First-principles data

crystal & case & theory & remark & result \\
\hline
GaN(10-10) surface, no adsorbates or surface termination groups & reaction NH3 → NH2* + H* (dissociative adsorption), 0.99 nm² cell & r2SCAN+rVV10 & this method missed its lab check on barriers & forward reaction barrier from the adsorbed state 0.20 eV; energy of the transition state above the separated reactants -1.44 eV; activation energy of the reverse reaction 0.23 eV \\
Si(110), with one F on each top Si atom & etch step (*Si)SiF3 + Cl(g) → *Si• + SiClF3(g) (Cl• breaking the last Si-Si back bond; once the site has reacted with 2 F2), 1.25 nm² cell & HSE06-D3(BJ)//r2SCAN+rVV10 with a ωB97M-V cluster correction & r2SCAN+rVV10 missed its lab check on barriers; a barrierless path may exist; semilocal DFT tends to lower or remove radicals' barriers & intrinsic barrier from the adsorbed state 0.50 eV \\
hydroxylated α-cristobalite SiO$_2$(101) (single silanols, 4.9 OH/nm²) & reaction O-SiH2Me* + NH3 → O-SiHMe(NH2)* + H2 (co-reactant's ligand exchange; following O-H* + SiH3Me → O-SiH2Me* + H2; the grafted Si is bonded to one O of the surface), 1.63 nm² cell & HSE06-D3(BJ)//r2SCAN+rVV10 with a ωB97M-V cluster correction & r2SCAN+rVV10 missed its lab check on barriers; a higher saddle may lie on the way & barrier height ΔE‡ referenced to the adsorbed reactant state 1.49 eV; ΔE$_{TS}$ (vs. separated reactants) 0.80 eV; ΔE‡_rev (adsorbed products → TS) 1.73 eV \\
hydroxylated monoclinic ZrO2(001), with 7.5 bridging OH per nm² & reaction O-Zr(C5H5)(NMe2)2* + H2O → O-Zr(C5H5)(NMe2)(OH)* + HNMe2 (co-reactant's ligand exchange; following O-H* + ZrCp(NMe2)3 → O-Zr(C5H5)(NMe2)2* + HNMe2; the grafted Zr is bonded to two O and one OH of the surface), 1.07 nm² cell & rev-vdW-DF2//r2SCAN+rVV10 & r2SCAN+rVV10 missed its lab check on barriers; a higher saddle may lie on the way; the barrier may be largely the molecule's release from another site & barrier height ΔE‡ referenced to the adsorbed reactant state 0.82 eV; ΔE$_{TS}$ (vs. separated reactants) 0.00 eV; ΔE‡_rev (adsorbed products → TS) 1.16 eV \\
bare InP(110) & reaction H2O → OH* + H* (dissociative adsorption), 1.47 nm² cell & RPBE//r2SCAN+rVV10 & r2SCAN+rVV10 missed its lab check on barriers & forward reaction barrier from the adsorbed state 1.39 eV; energy of the transition state above the separated reactants 0.90 eV; E$_a$,rev (from an intermediate) 0.19 eV \\
bare (110) surface of rutile SnO$_2$ & etch step NF3(g) → 2 F (each on 1 Sn) + NF (on 1 O) (NF3 breaking its N-F bond), 1.29 nm² cell & HSE06-D3(BJ)//r2SCAN+rVV10 & not checked against measurements; sensitive to the slab's thickness & ΔE‡ relative to the adsorbed reactants 0.31 eV; ΔE$_{TS}$ vs. isolated reactants 0.03 eV; reverse barrier height 3.53 eV; overall energy barrier (largest rise from any state to a later one) 0.31 eV \\
otherwise bare β2(2×4)-reconstructed GaAs(001) surface & reaction AsH2C(CH3)3(g) + Cl* → AsHC(CH3)3* + HCl(g) (exchange with a surface group; the molecule's H atom bonds to the surface group's Cl atom, and the rest of the molecule stays on the surface) at a surface Ga atom at the trench's edge, a neighbouring As bears H, 2.55 nm² cell & r2SCAN+rVV10 & not checked against measurements; a higher saddle may lie on the way; a lower path may exist; the barrier may be largely the molecule's release from another site & forward reaction barrier from the adsorbed state 2.25 eV; energy of the transition state above the separated reactants 1.09 eV; ΔE‡_rev (adsorbed products) 1.36 eV \\
monoclinic HfO$_2$(-111), hydroxylated with 2.3 nm⁻² terminal OH, 2.3 nm⁻² bridging OH and 2.3 nm⁻² H$_2$O & reaction O-H* + AlMe3 → O-AlMe2* + CH4 (first ligand exchange), 1.31 nm² cell & ωB97M-V//r2SCAN+rVV10 & r2SCAN+rVV10 missed its lab check on barriers; other bonds change too & forward reaction barrier from the adsorbed state 0.65 eV \\
Ge(111) with a monolayer of H (one on each outermost Ge atom) & etch step (*Ge)SiH2Cl + HF(g) → *GeH + SiH2ClF(g) (HF breaking the last Si-Ge back bond), 1.25 nm² cell & HSE06-D3(BJ)//r2SCAN+rVV10 & r2SCAN+rVV10 missed its lab check on barriers & ΔE‡ relative to the adsorbed reactants 1.65 eV; ΔE$_{TS}$ vs. isolated reactants 1.43 eV; ΔE‡_rev (adsorbed products → TS) 2.37 eV \\
F-covered amorphous Al$_2$O$_3$ (7.2 F atoms/nm²) & ligand transfer F* + Zn(C2H5)2 → C2H5* + ZnF(C2H5), which hands C2H5 to a top Al atom (originally bonded to 2 O and 2 F), 1.11 nm² cell & ωB97M-V//r2SCAN+rVV10 & r2SCAN+rVV10 missed its lab check on barriers; one patch of a glass that a learned potential made; the surface is metastable, as it has a lower form & intrinsic barrier from the adsorbed state 0.56 eV; ΔE$_{TS}$ (relative to the separated reactants) -0.29 eV; barrier for the reverse step, starting from the adsorbed products 0.25 eV \\
β-Si3N4(0001) with 6.0 Si-H and 6.0 NH per nm² & etch step (*N)2(*NH)SiH + HF(g) + NH3(g) → (*N)2(*NH)SiF + H2(g) + NH3(g) (HF replacing H, with NH3 as the proton's relay), 1.50 nm² cell & r2SCAN+rVV10 & this method missed its lab check on barriers; a higher saddle may lie on the way; the saddle covers only part of the step & ΔE‡ relative to the adsorbed reactants 1.40 eV; ΔE$_{TS}$ vs. isolated reactants 0.20 eV; ΔE‡_rev (adsorbed products → TS) 2.18 eV \\
uncovered Pt(111) surface & reaction O2 → O* + O* (dissociative adsorption), 1.07 nm² cell & r2SCAN+rVV10 & this method missed its lab check on barriers; its electronic state is in doubt & forward reaction barrier from the adsorbed state 0.49 eV; energy of the transition state above the separated reactants -0.28 eV; overall energy barrier (largest rise from any state to a later one) 0.49 eV \\
otherwise clean InAs(001)-β2(2×4) & reaction H2(g) + Cl* → H* + HCl(g) (exchange with a surface group; the molecule's H atom bonds to the surface group's Cl atom, and the rest of the molecule stays on the surface) at a surface In atom at the trench's edge, a neighbouring As bears H, 2.96 nm² cell & HSE06-D3(BJ)//r2SCAN+rVV10 & not checked against measurements & forward reaction barrier from the adsorbed state 1.08 eV; energy of the transition state above the separated reactants 0.98 eV; ΔE‡_rev (adsorbed products) 0.12 eV; energetic span of the reaction path, desorption included (largest rise from any state to a later one) 1.31 eV \\
amorphous AlOF & ligand transfer F* + CCl4 → Cl* + CFCl3, which hands Cl to a top Al atom (originally bonded to 4 F and 2 O), 1.39 nm² cell & rev-vdW-DF2//r2SCAN+rVV10 & r2SCAN+rVV10 missed its lab check on barriers; a higher saddle may lie on the way; one site of one small amorphous model; the starting site has a lower form & intrinsic barrier from the adsorbed state 1.17 eV; ΔE$_{TS}$ (relative to the separated reactants) 0.73 eV; reverse activation barrier relative to an intermediate 0.04 eV \\
bare rutile TiO2(110) & reaction ZnEt2 → ZnEt* + Et* (dissociative adsorption), 1.15 nm² cell & rev-vdW-DF2//r2SCAN+rVV10 & r2SCAN+rVV10 missed its lab check on barriers; sensitive to the slab's thickness & forward reaction barrier from the adsorbed state 0.27 eV; energy of the transition state above the separated reactants -0.48 eV; activation energy of the reverse reaction 0.59 eV; overall energy barrier (largest rise from any state to a later one) 0.27 eV \\
hydroxylated β-Ga2O3(010), with 5.8 terminal OH and 5.8 bridging OH per nm² & reaction O-InEt2* + H2O → O-InEt(OH)* + C2H6 (co-reactant's ligand exchange; following O-H* + InEt3 → O-InEt2* + C2H6; the grafted In is bonded to one O and two OH of the surface), 1.37 nm² cell & ωB97M-V//r2SCAN+rVV10 & r2SCAN+rVV10 missed its lab check on barriers; a higher saddle may lie on the way; a lower path may exist; the saddle covers only a later part of the step & forward reaction barrier from the adsorbed state 1.05 eV; energy of the transition state above the separated reactants 0.32 eV \\
a-InGaZnO$_4$ slab with a surface OH concentration of 6.9 per nm² & reaction O-H* + InCp → O-In* + CpH (first ligand exchange), 1.16 nm² cell & HSE06-D3(BJ)//r2SCAN+rVV10 & r2SCAN+rVV10 missed its lab check on barriers; a higher saddle may lie on the way; one patch of a glass that a learned potential made & barrier height ΔE‡ referenced to the adsorbed reactant state 0.76 eV; ΔE$_{TS}$ (vs. separated reactants) -0.16 eV; ΔE‡_rev (adsorbed products → TS) 0.64 eV; overall barrier for reaction and desorption, taken as the largest uphill energy difference from any earlier to any later state 0.76 eV \\
zinc-blende ZnS(110), one H$_2$S per outermost Zn, one in three present as SH + H & etch step *Zn + *SH + HF(g) + HF(g) → *Zn-F + HF(g) + H2S(g) (HF turning SH into H2S, with a second HF as the proton's relay), 1.22 nm² cell & ωB97M-V//r2SCAN+rVV10 & not checked against measurements; a lower path may exist; the products lie above the transition state; the reference surface relaxed to a lower form; the saddle covers only part of the step & intrinsic barrier from the adsorbed state 0.93 eV; ΔE$_{TS}$ (relative to the separated reactants) -0.02 eV \\
amorphous Ta$_3$N$_5$ network & reaction Ta-N + H2 → Ta-H + H-N of one molecule with one Ta-N bond, at one 2.15 Å bond picked as typical, with the attacked Ta bonded to 6 N, and the leaving N to 4 Ta at angles of 77°, 103° and 163° to the bond & r2SCAN on r2SCAN+rVV10 geometries & barely checked against measurements; a learned potential made the glass; other bonds change too; probably about 0.2 eV too low, to judge by coupled cluster on molecules; the search is unsure in glasses with a metal; the attacked bond doesn't fully break & transition-state energy above the molecule's lowest state beside the bond 0.15 eV \\
clean Ge(001)-2×1 & reaction BH3(g) → BH2* + H* (dissociative adsorption; BH2 goes to the Ge atom and H to the Sn atom) at neighbouring atoms of two dimers in one row (bare Ge and bare Sn), 2.56 nm² cell & RPBE//r2SCAN+rVV10 & r2SCAN+rVV10 missed its lab check on barriers & forward reaction barrier from the adsorbed state 0.90 eV; energy of the transition state above the separated reactants 0.03 eV \\
otherwise clean Si0.5Ge0.5(001)-2×1, strained to the lattice of Si (−2.0%) & reaction NH* → N* + H* (decomposition of an adsorbed fragment; the group's H moves to a surface Ge atom that is bonded to its site) bridging neighbouring atoms of two dimers in one row (Si and Si), 2.36 nm² cell & RPBE//r2SCAN+rVV10 & r2SCAN+rVV10 missed its lab check on barriers; one random arrangement of the alloy; the surface rearranged as it relaxed & activation barrier 2.04 eV; activation energy of the reverse reaction 1.24 eV \\
otherwise bare InN(10-10) & reaction NH2* + H* → NH* + H2(g) (elimination from an adsorbed fragment; the group's H leaves with the other site's H, and its N atom bonds to that site) at two bonded surface atoms (In-NH2 and N-H), 1.61 nm² cell & HSE06-D3(BJ)//r2SCAN+rVV10 & not checked against measurements; a higher saddle may lie on the way; the surface rearranged as it relaxed & activation barrier 4.10 eV; E$_a$,rev (from an intermediate) 1.32 eV \\
amorphous MgAl$_2$O$_4$ network & reaction Mg-O + HF → Mg-F + H-O of one molecule with one Mg-O bond, at the bond with the lowest transition state found & r2SCAN on r2SCAN+rVV10 geometries & barely checked against measurements; a learned potential made the glass; probably about 0.2 eV too low, to judge by coupled cluster on molecules; the search is unsure in glasses with a metal; the molecule may have easier ways to react; the attacked bond doesn't fully break; includes the molecule's move from another atom, where it may react more easily & transition-state energy above the molecule's lowest state beside the bond 0.12 eV \\
uncovered In$_{0.5}$Ga$_{0.5}$As (110) crystal face & etch step Cl2(g) → Cl (on 1 As) + Cl (on 1 Ga) (Cl2 breaking its Cl-Cl bond), 1.46 nm² cell & RPBE//r2SCAN+rVV10 & not checked against measurements; the alloy is an ordered stand-in & activation energy relative to the start of the reaction path 0.12 eV; ΔE$_{TS}$ vs. isolated reactants -0.11 eV; reverse barrier height 1.99 eV \\
Ta(110) with 0.8 Cl per nm² on its terrace & etch step *TaOCl2 + *Cl → TaOCl3(g) (the Ta is an adatom, and takes Cl from the terrace), 1.23 nm² cell & r2SCAN+rVV10 & not checked against measurements; a higher saddle may lie on the way & activation barrier 0.69 eV; barrier for the reverse step, starting from the adsorbed products 0.08 eV; effective barrier including desorption, defined as the largest rise from any state to a later state 5.44 eV \\
TiN(100) surface, no adsorbates or surface termination groups & reaction H2O → OH* + H* (dissociative adsorption), 1.16 nm² cell & r2SCAN+rVV10 & this method missed its lab check on barriers; its electronic state is in doubt & forward reaction barrier from the adsorbed state 0.40 eV; energy of the transition state above the separated reactants -0.31 eV; activation energy of the reverse reaction 0.27 eV \\
otherwise H-saturated 3C-SiC(001)-2×1 slab & reaction B(CH3)3(g) → B(CH3)2* + CH3* (dissociative adsorption) at the two atoms of one dimer (bare Si and bare Si), 1.52 nm² cell & RPBE//r2SCAN+rVV10 & r2SCAN+rVV10 missed its lab check on barriers; a lower path may exist & forward reaction barrier from the adsorbed state 0.09 eV; energy of the transition state above the separated reactants 0.50 eV; E$_a$,rev (from an intermediate) 1.89 eV; overall energy barrier (largest rise from any state to a later one) 0.50 eV \\
borophosphosilicate glass with three B and two P to 14 Si (modelled as Si28B6P4O75) & reaction Si-O + CH3OH → Si-OCH3 + H-O of one molecule with one Si-O bond, at one 1.66 Å bond picked for a low transition state, with the attacked Si bonded to 4 O, and the leaving O to 1 P and 1 Si at an angle of 123° to the bond & rev-vdW-DF2 on r2SCAN+rVV10 geometries & barely checked against measurements; the glass is a bond-switching model; other bonds change too; probably about 0.2 eV too low, to judge by coupled cluster on molecules; a higher saddle may lie on the way & transition-state energy above the molecule's lowest state beside the bond 0.60 eV \\
amorphous Si$_2$N$_2$O with 1.7 × 10¹⁴ NH$_2$/cm², 3.4 × 10¹⁴ OH/cm² and 3.4 × 10¹⁴ NH/cm² & etch step (*N)(*O)2Si(NH2) + HF(g) → (*N)(*O)2SiF + NH3(g) (HF replacing NH2, with a neighbouring group of the surface as the proton's relay), at the Si that starts bonded to O at 1.63, O at 1.64, N at 1.71 and N at 1.72 Å, whose 1.71 Å bond breaks, 1.18 nm² cell & HSE06-D3(BJ)//r2SCAN+rVV10 & r2SCAN+rVV10 missed its lab check on barriers; its edge-sharing tetrahedra may be unusually reactive; one patch of a glass that a learned potential made; one site of one small amorphous model; the surface is metastable, as it has a lower form & ΔE‡ relative to the adsorbed reactants 0.80 eV; ΔE$_{TS}$ vs. isolated reactants -0.12 eV; ΔE‡_rev (adsorbed products → TS) 1.08 eV \\
Al$_{0.5}$Ga$_{0.5}$N(0001) that is otherwise H-covered & reaction NH2* + H* → NH3(g) (recombinative desorption) at two neighbouring top atoms (Ga-NH2 and Ga-H), H on three top atoms in four, 1.02 nm² cell & HSE06-D3(BJ)//r2SCAN+rVV10 & r2SCAN+rVV10 missed its lab check on barriers; one random arrangement of the alloy; the surface rearranged as it relaxed & activation barrier from the start of the path 1.92 eV; ΔE‡_rev (adsorbed products → TS) 0.56 eV; overall barrier for reaction and desorption, taken as the largest uphill energy difference from any earlier to any later state 3.29 eV \\
α-AlF3(01-12) with one added AlF3 unit & ligand transfer F* + GeCl4 → Cl* + GeFCl3, which hands Cl to the added Al atom (originally bonded to 5 F), 1.92 nm² cell & RPBE//r2SCAN+rVV10 & r2SCAN+rVV10 missed its lab check on barriers; a higher saddle may lie on the way; a lower path may exist; the barrier may be largely the molecule's release from another site & intrinsic barrier from the adsorbed state 0.81 eV; ΔE$_{TS}$ (relative to the separated reactants) 1.16 eV; barrier for the reverse step, starting from the adsorbed products 0.43 eV \\
amorphous Hf$_2$Si$_2$O$_5$N$_2$ network & reaction Hf-O + H2 → Hf-H + H-O of one molecule with one Hf-O bond, at one 2.11 Å bond picked as typical, with the attacked Hf bonded to 4 O and 2 N, and the leaving O to 1 Si and 2 Hf at angles of 97° and 100° to the bond & PBE0-D3(BJ) on r2SCAN+rVV10 geometries & barely checked against measurements; a learned potential made the glass; other bonds change too; probably about 0.2 eV too low, to judge by coupled cluster on molecules; the search is unsure in glasses with a metal; includes the molecule's move from another atom, where it may react more easily & transition-state energy above the molecule's lowest state beside the bond 2.29 eV \\